{"formula": "Na5AgGe2S7", "sg": "C2/c, monoclinic", "xc": "r2SCAN", "remark": "without LO-TO splitting", "ω_max(Γ) [cm-1]": 415}